DFT results

compound & space group & system & functional & result \\
\hline
Pt2Ni2GeSi3 & Pm & -1.6% biaxial strain in the (001) plane & PBEsol & lattice parameter a 5.265 Å; b lattice parameter 3.449 Å; c lattice constant 5.956 Å; volumetric mass density 10.20 g/cm3; mean nearest-neighbour (NN) spacing 2.325 Å; minimum first-shell distance around Pt 2.407 Å \\
Al₂GaN₄Sc & Pm & - & PBE & lattice parameter a 5.200 Å; b lattice parameter 3.244 Å; c lattice constant 5.634 Å; volumetric mass density 3.925 g/cm3; mean nearest-neighbour (NN) spacing 1.931 Å; lattice angle β of the conventional cell 90.17 deg \\